DFT results

r²SCAN gives Al_Si (site 4 of 7) in Si7C3 (#8) (1/21 substitution) a ΔE_sub of -0.4 eV.